Computed values

| Crystal | Case | Functional | in-plane lateral strain [%] |
|---|---|---|---|
| MoTe2 (molybdenum ditelluride) | 2D slab, uniaxially strained by +6% along a shortest lattice vector | PBE | -1.513 |
| MoSnNb2S8 | 2D slab, uniaxially strained by +3.2% along a shortest lattice vector | PBE | -1.270 |
| VOBr (vanadium(III) oxybromide) | 2D slab, uniaxially strained by +4% along a shortest lattice vector | PBE | -1.358 |
| GaAl2In3Se4Te2 | 2D slab, uniaxially strained by +0.75% along a shortest lattice vector | PBEsol | -0.189 |